DFT results

| formula | symmetry | functional | lattice energy [kJ mol⁻¹] |
|---|---|---|---|
| H3AsO3 | R-3 | r²SCAN+rVV10 | 122.5 |